Simulation summary

With vdW-DF-cx, we obtain for ordered Y2OI0.5Br1.5 [Cm, monoclinic] (remark: doubtful: it includes the strain energy of another functional's geometry) a ΔH_mix relative to Y2OBr2 (C2/m) and Y2OI2 (C2/m) of 3.615 meV atom⁻¹.